With r²SCAN, we obtain for orthorhombic AlZn<sub>3</sub>Y<sub>2</sub> in Fmmm a real part of the dielectric constant at a wavelength of 633 nm of -5.7 and an imaginary part of the dielectric function at 633 nm of 11. Calculations on CaCoIr2Ga4 in R-3m with r²SCAN yield a Ca 3d projected DOS at the Fermi level (states/eV per Ca atom) of 0.28, a Co 3d projected DOS at the Fermi level (states/eV per Co atom) of 0.53, an Ir 5d projected DOS at the Fermi level (states/eV per Ir atom) of 0.42, a Ga 4s projected DOS at the Fermi level (states/eV per Ga atom) of 0.040 and a Ga 4p projected DOS at the Fermi level (states/eV per Ga atom) of 0.23. With r²SCAN, we obtain for orthorhombic AlCuY in Pnma an Y 4d projected DOS at the Fermi level (states/eV per Y atom) of 0.95, a Cu 3d projected DOS at the Fermi level (states/eV per Cu atom) of 0.13 and an Al 3p projected DOS at the Fermi level (states/eV per Al atom) of 0.57. Calculations on monoclinic Bi<sub>4</sub>Te<sub>5</sub>S in Cm with r2SCAN+rVV10 yield a second-order elastic constant C<sub>46</sub> of 9.2 GPa. With r²SCAN, we obtain for BaGaAsO in P63mc a conduction-band density-of-states effective mass of 0.32 m0, an effective density of states in the conduction band at 300 K of 4.6e+18 cm⁻³, an energy separation to the next conduction band of 0.00 eV, an effective mass of holes of 0.60 m0, a hole density-of-states effective mass of 1.3 m0 and a hole effective density of states (Nv) at 300 K of 3.7e+19 cm⁻³. Calculations on hexagonal Zn<sub>2</sub>FeZr<sub>6</sub> in P-62m with r²SCAN yield an on-site magnetic moment m_Fe of 1.25 Bohr magnetons. Calculations on NbPt5Al4 in Pmmm with r²SCAN yield a niobium 4d occupation number per atom of 4.2, a Nb 4d-band center vs. E<sub>F</sub> (occupied states) of -2.65 eV, a platinum 5d occupation number per atom of 9.0, a Pt 5d-band center vs. E<sub>F</sub> (occupied states) of -4.49 eV, an aluminum 3p occupation number per atom of 2.2 and an Al 3p-band center vs. E<sub>F</sub> (occupied states) of -5.36 eV. With r²SCAN, we obtain for orthorhombic ZnAuCa in Pnma an absorption cross section per particle volume (C<sub>abs</sub>/V) for a small sphere immersed in water, 400 to 700 nm of 21 μm²/μm³ and an absorption cross section per particle volume (C<sub>abs</sub>/V) for a small sphere immersed in water, 700 to 1350 nm of 6.6 μm²/μm³. Calculations on monoclinic GeN<sub>2</sub>I<sub>2</sub> in C2/m with r2SCAN+rVV10 shifted to the HSE06 gap yield an index of refraction at 589 nm for light polarized perpendicular to the ab-plane of 2.40, an index of refraction along b at a wavelength of 589 nm of 2.65 and a refractive index along the a axis at 589 nm of 2.68. With r²SCAN, we obtain for orthorhombic VNbB<sub>3</sub> in Cmcm a real part of the dielectric constant at a wavelength of 633 nm of -2.0 and an imaginary part of the dielectric function at 633 nm of 22. With r2SCAN shifted to the HSE06 gap, we obtain for hexagonal YBaGe<sub>4</sub>N<sub>7</sub> in P6<sub>3</sub>mc a n(0) of 2.26, an ion-clamped dielectric constant of 5.10, a RI at 589 nm of 2.33, a double refraction at long wavelengths of 0.017, a birefringence (λ = 589 nm) of 0.022 and an Abbe number of 23. Calculations on orthorhombic Sn<sub>3</sub>Ca<sub>4</sub>Sr<sub>3</sub>N<sub>2</sub> in Cmmm with r²SCAN yield an E<sub>form</sub> of -0.9 eV atom⁻¹.